Computed values

compound; system; functional; remark; Hirshfeld magnetic moment of Bi [μB]; total magnetization [μB]
one Bi atom on free-standing pristine monolayer 1T-TiS2; where it lands; r²SCAN+rVV10; the spin state depends on the k-mesh; 0.03; 2.03
one Bi atom on free-standing graphene with a 555-777 divacancy; relaxed adsorption geometry; r²SCAN+rVV10; the spin state depends on the k-mesh; 1.74; 1.99